B2GP-PLYP-D3(BJ)//ωB97X-D3(BJ) gives the gas-phase dissociative ionization e⁻ + Ga(C5Me5)Me → GaMe + C5Me5⁺ + 2 e⁻ (remark: not checked against measurements) a thermochemical threshold at 0 K of 7.95 eV.

ωB97M-V//ωB97X-D3(BJ) predicts that the gas-phase dissociative electron attachment e⁻ + MoCp2F → MoCpF⁻ + Cp (remark: not checked against measurements) has a thermochemical threshold at 0 K of 2.88 eV.

CCSD(T)//ωB97X-D3(BJ) gives the gas-phase dissociative ionization e⁻ + GaMe2(SMe) → GaMe(SMe) + CH3⁺ + 2 e⁻ (remark: not checked against measurements) a thermochemical threshold at 0 K of 13.03 eV.

ωB97M-V//ωB97X-D3(BJ) gives the gas-phase ion-pair formation e⁻ + HiPr-amd → CH3CHNC(CH3)NHCH(CH3)2⁺ + CH3⁻ + e⁻ (parent molecule: N,N'-diisopropylacetamidine) (remark: not checked against measurements) a thermochemical threshold at 0 K of 8.29 eV.

ωB97M-V//ωB97X-D3(BJ) gives the gas-phase dissociative electron attachment e⁻ + SiMe(NH2)3 → SiMe(NH2)2⁻ + NH2 (remark: not checked against measurements) a thermochemical threshold at 0 K of 4.01 eV.

ωB97M-V//ωB97X-D3(BJ) predicts that the formation of the Al(OH)⁺/O⁻ ion pair in electron collisions with free AlO(OH) molecules (remark: not checked against measurements) has a thermochemical threshold at 0 K of 11.79 eV.

B2GP-PLYP-D3(BJ)//ωB97X-D3(BJ) gives the gas-phase dissociative ionization e⁻ + IF4 → IF3⁺ + F + 2 e⁻ (remark: not checked against measurements) a thermochemical threshold at 0 K of 12.92 eV.

B2GP-PLYP-D3(BJ)//ωB97X-D3(BJ) predicts that the gas-phase dissociative ionization e⁻ + InMe2(OPh) → InMe2⁺ + OPh + 2 e⁻ (remark: not checked against measurements; spin-contaminated) has a thermochemical threshold at 0 K of 8.89 eV.

CCSD(T)//ωB97X-D3(BJ) gives the CFCl<sub>2</sub> + I⁺ + 2e⁻ channel in the electron ionization of gas-phase CFCl<sub>2</sub>I a thermochemical threshold at 0 K of 12.11 eV.

r2SCAN-D4//ωB97X-D3(BJ) predicts that the polar dissociation of an isolated SiCl(OH) molecule to SiCl⁺ and OH⁻ by electron impact (remark: not checked against measurements) has a thermochemical threshold at 0 K of 11.02 eV.

r2SCAN-D4//ωB97X-D3(BJ) gives the gas-phase dissociative ionization e⁻ + Ti(vinyl)Cl3 → Ti(vinyl)Cl2⁺ + Cl + 2 e⁻ (remark: not checked against measurements) a thermochemical threshold at 0 K of 11.90 eV.

B2GP-PLYP-D3(BJ)//ωB97X-D3(BJ) gives the gas-phase dissociative ionization e⁻ + ZnEt2(OMe2) → ZnEt(OMe2) + C2H5⁺ + 2 e⁻ (remark: not checked against measurements) a thermochemical threshold at 0 K of 10.93 eV.

r2SCAN-D4//ωB97X-D3(BJ) predicts that the gas-phase dissociative ionization e⁻ + BMe(OEt) → B(OEt)⁺ + CH3 + 2 e⁻ (remark: not checked against measurements) has a thermochemical threshold at 0 K of 11.00 eV.

r2SCAN-D4//ωB97X-D3(BJ) predicts that H atom elimination from TaH<sub>2</sub>F<sub>2</sub> upon gas-phase electron capture to leave the TaHF<sub>2</sub>⁻ anion (remark: not checked against measurements) has a thermochemical threshold at 0 K of 2.25 eV.

r2SCAN-D4//ωB97X-D3(BJ) predicts that the gas-phase dissociative ionization e⁻ + GeO(OH)2 → GeO(OH) + OH⁺ + 2 e⁻ (remark: not checked against measurements) has a thermochemical threshold at 0 K of 16.71 eV.

CCSD(T)//ωB97X-D3(BJ) predicts that the gas-phase dissociative ionization e⁻ + SnO → Sn + O⁺ + 2 e⁻ (remark: not checked against measurements; a large triples correction; an atom's spin-orbit lowering may be too small) has a thermochemical threshold at 0 K of 18.98 eV.